DFT results

NbNi5 (C2/m, #12) by MACE-MPA-0 (machine-learned potential) -> compression modulus 213 GPa
Cs2LiRhF6 (P-3m1, #164) by DFT-PBEsol -> compression modulus 27 GPa
InGa2AlSb4 (Aem2, #39) by SevenNet-l3i5+D3(BJ) (machine-learned potential) -> compression modulus 43 GPa
HfMoS2Te2 (P-6m2) by BEEF-vdW -> compression modulus 23 GPa
V3Co2Pt (P4/mmm, #123), in the V3Rh2Pt lattice by DFT-HSE06 -> compression modulus 164 GPa
CaBePH (P3m1, #156) by DFT-PBEsol -> compression modulus 75 GPa
In3AlP3As (Pmm2, #25), in the Ga3AlP3As lattice by PET-MAD-S 1.6 (machine-learned potential) -> compression modulus 144 GPa
La2PdNiSb2 (P-6m2) by DFT-HSE06 -> compression modulus 86 GPa